r2SCAN run on melt-quenched amorphous Fe30Co28Ni22Zr20 (remark: a learned potential made the glass) finished: density = 7.99 g/cm³
r²SCAN+rVV10 run on glassy Si0.52Al0.37B0.11O0.67N0.726 (remark: a learned potential made the glass) finished: density = 2.866 g/cm³, Young's modulus = 174.647 GPa, mean coordination of the cations = 3.955, mean bond length = 1.733 Å, formation energy = -1.973 eV/atom
r²SCAN+rVV10 run on amorphous Hf74Ge26 oxide (remark: a learned potential made the glass) finished: density = 8.18 g/cm³
r²SCAN+rVV10 run on glassy 40.4Al2O3·21.1La2O3·14B2O3·24.6SiO2 (remark: a learned potential made the glass) finished: density = 3.86 g/cm³